## rhombohedral RbSmSe2(0001) deposited on hexagonal MoSe2(0001)
r2SCAN+rVV10 with HSE06 band edges results
remark: 4f levels left out
valence band offset E_v(RbSmSe2) − E_v(MoSe2): 1.07 eV
conduction band offset E_c(RbSmSe2) − E_c(MoSe2): 2.18 eV

## GaSb–Hg0.4375Zn0.1875Mg0.375Se heterointerface, coherently strained to (110)-oriented GaSb
HSE06 with spin–orbit coupling results
valence band offset E_v(GaSb) − E_v(Hg0.4375Zn0.1875Mg0.375Se): 1.45 eV
calculated energy gap of GaSb: 0.593 eV
calculated energy gap of Hg0.4375Zn0.1875Mg0.375Se: 1.18 eV